Simulation summary

1. UTh4O10 [R-3m]: r2SCAN+U shifted to the HSE06 gap real part of the refractive index at 589 nm with the electric field perpendicular to c 2.13, refractive index nc at 589 nm 2.11
2. AuBaSb [P6_3/mmc]: r2SCAN+rVV10 modulus of rigidity 31.5 GPa, Young's modulus 78.8 GPa, lateral contraction ratio ν 0.25, calculated density 8.24 g/cc, K 49.7 GPa, universal anisotropy factor AU 0.33
3. As6O13 [P2_1/m]: r2SCAN meta-GGA electron density-of-states effective mass 0.39 m₀, conduction-band effective DOS at 300 K 6.1e+18 cm^-3, splitting between the lowest and second-lowest conduction bands 1.65 eV, mh* 3.1 m₀, valence band DOS mass 8.5 m₀, 300 K effective density of valence-band states NV 6.2e+20 cm^-3
4. Ga6Y2Ba [P6/mmm]: r2SCAN meta-GGA enthalpy of formation -0.6 eV per atom